{"compound": "trigonal barium silicide", "method": "r²SCAN", "resistivity rise at 300 K [% per K]": 0.39, "resistivity at 77 K [μΩ cm]": 4.0, "resistivity of 8nm wire along best of three axes at 300 K [μΩ cm]": 58, "current weighted mean free path at 300 K [nm]": 9.3, "Drude lifetime at 300 K [fs]": 13, "electronic thermal conductivity by Wiedemann Franz at 300 K [W/(m K)]": 23}
{"compound": "Tl2Ni(H2P2O7)2·2H2O", "space_group": "P-1", "method": "r2SCAN+U+rVV10", "rms displacement along one axis at 0 K (Tl) [Å]": 0.047, "rms displacement along one axis at 0 K (Ni) [Å]": 0.044, "rms displacement along one axis at 0 K (H) [Å]": 0.130, "rms displacement along one axis at 0 K (P) [Å]": 0.046, "rms displacement along one axis at 0 K (O) [Å]": 0.067}